r2SCAN+rVV10 predicts that Ta2PdSe5 in Cmcm has a ρ of 7.78 g/cm³, an E_hull (compound itself excluded from the hull) of 27 meV per atom, a cohesive energy (E_coh) of 5.12 eV per atom and a total density of states (TDOS) at E_F of 0.12 per eV per atom.